First-principles data

compound; space group; functional; formation energy [eV atom⁻¹]
ZrCuSiAs-type LaMnAsO; No. 129; r²SCAN+rVV10; -2.22
copper nickel oxide (CuNi₃O₄); No. 221; r²SCAN; -1.02
CaZn(CO₃)₂; No. 122; r²SCAN; -1.95
NdCr₂AsO; No. 141; BEEF-vdW; -1.31